First-principles data

crystal & case & method & shortest bond from adsorbate Ti to surface Ir [Å] \\
\hline
TiF$_4$ adsorption complex on clean Ir(111) & non-dissociative adsorption, θ = 0.98 nm⁻² & rev-vdW-DF2 & 2.51 \\